DFT results

tetragonal Ta$_5$As$_4$(110) slab in I4/m; r2SCAN (remark: on (110), nearest to Ta); r2SCAN activation energy for dissociation of adsorbed H$_2$: 0.43 eV; dissociative adsorption barrier of gas-phase H$_2$ (r2SCAN): 0.1 eV; dissociative chemisorption energy of H$_2$ with fragments on neighbouring sites at the r²SCAN level: -0.24 eV; r²SCAN transition state energy for dissociative chemisorption of H$_2$: 0.10 eV
LaYMg6 in R-3m, (01-18) surface; r2SCAN (remark: on (01−18), nearest to La); r2SCAN activation energy for dissociation of adsorbed H$_2$: 0.06 eV; r²SCAN transition state energy for dissociative chemisorption of H$_2$: -0.18 eV
orthorhombic ScIrGe(101) slab in Pnma; r2SCAN (remark: on (101), next to Ir and Sc); r2SCAN activation energy for dissociation of adsorbed H$_2$: 0.09 eV; r²SCAN transition state energy for dissociative chemisorption of H$_2$: -0.14 eV
scheelite lanthanum orthoniobate(001) slab; r2SCAN (remark: on (001), nearest to O); r2SCAN activation energy for dissociation of adsorbed H$_2$: 1.36 eV; dissociative adsorption barrier of gas-phase H$_2$ (r2SCAN): 1.252 eV; r²SCAN transition state energy for dissociative chemisorption of H$_2$: 1.25 eV
tetragonal HoTiGe(001) slab in P4/nmm; r2SCAN (remark: on (001), next to Ge and Ho); r2SCAN activation energy for dissociation of adsorbed H$_2$: 0.45 eV; dissociative adsorption barrier of gas-phase H$_2$ (r2SCAN): 0.36 eV; r²SCAN transition state energy for dissociative chemisorption of H$_2$: 0.36 eV
AlZr3N2 in P63/mmc, (10-10) surface; r2SCAN (remark: on (10−10), next to Zr); r2SCAN activation energy for dissociation of adsorbed H$_2$: 0.06 eV; r²SCAN transition state energy for dissociative chemisorption of H$_2$: -0.22 eV
orthorhombic SrCaSi(001) slab in Pnma; r2SCAN (remark: on (001), nearest to Sr); r2SCAN activation energy for dissociation of adsorbed H$_2$: 0.09 eV; dissociative adsorption barrier of gas-phase H$_2$ (r2SCAN): 0.018 eV; r²SCAN transition state energy for dissociative chemisorption of H$_2$: 0.02 eV
orthorhombic Ti$_3$SiN(130) slab in Cmcm; r2SCAN (remark: on (130), next to Ti); r2SCAN activation energy for dissociation of adsorbed H$_2$: 0.06 eV; r²SCAN transition state energy for dissociative chemisorption of H$_2$: -0.48 eV
rhombohedral LaLuO$_2$(10-14) slab in R-3m; r2SCAN (remark: on (10−14), next to La); r2SCAN activation energy for dissociation of adsorbed H$_2$: 0.06 eV; r²SCAN transition state energy for dissociative chemisorption of H$_2$: -0.06 eV
Ti5CN4 in R-3m, (10-110) surface; r2SCAN (remark: on (1 0 −1 10), next to C and Ti); r2SCAN activation energy for dissociation of adsorbed H$_2$: 0.64 eV; dissociative adsorption barrier of gas-phase H$_2$ (r2SCAN): 0.551 eV; dissociative chemisorption energy of H$_2$ with fragments on neighbouring sites at the r²SCAN level: 0.45 eV; r²SCAN transition state energy for dissociative chemisorption of H$_2$: 0.55 eV
tetragonal Ce$_2$Ni$_5$C$_3$(001) slab in P4/mbm; r2SCAN (remark: on the Ni4C3 side of (001), next to Ni); r2SCAN activation energy for dissociation of adsorbed H$_2$: 0.01 eV; dissociative chemisorption energy of H$_2$ with fragments on neighbouring sites at the r²SCAN level: -0.40 eV; r²SCAN transition state energy for dissociative chemisorption of H$_2$: -0.16 eV
cubic DyEr$_6$S$_8$(100) slab in Fm-3m; r2SCAN (remark: on the ErS side of (100), next to Er); r2SCAN activation energy for dissociation of adsorbed H$_2$: 0.90 eV; dissociative adsorption barrier of gas-phase H$_2$ (r2SCAN): 0.748 eV; dissociative chemisorption energy of H$_2$ with fragments on neighbouring sites at the r²SCAN level: 0.02 eV; r²SCAN transition state energy for dissociative chemisorption of H$_2$: 0.75 eV
scheelite-type strontium molybdate(VI), (001) slab; r2SCAN (remark: on (001), next to Mo, O and Sr); r2SCAN activation energy for dissociation of adsorbed H$_2$: 1.54 eV; dissociative adsorption barrier of gas-phase H$_2$ (r2SCAN): 1.439 eV; r²SCAN transition state energy for dissociative chemisorption of H$_2$: 1.44 eV
orthorhombic FeCo$_2$B(110) slab in Pnma; r2SCAN (remark: on (110), next to Co); r2SCAN activation energy for dissociation of adsorbed H$_2$: 0.19 eV; r²SCAN transition state energy for dissociative chemisorption of H$_2$: -0.11 eV
orthorhombic iron monoboride(111) slab in Cmcm; r2SCAN (remark: on (111), next to Fe); r2SCAN activation energy for dissociation of adsorbed H$_2$: 0.21 eV; dissociative adsorption barrier of gas-phase H$_2$ (r2SCAN): 0.12 eV; r²SCAN transition state energy for dissociative chemisorption of H$_2$: 0.12 eV
hexagonal ScHf$_5$(10-10) slab in P-62m; r2SCAN (remark: on the ScHf side of (10−10), next to Hf); r2SCAN activation energy for dissociation of adsorbed H$_2$: 0.10 eV; r²SCAN transition state energy for dissociative chemisorption of H$_2$: -0.19 eV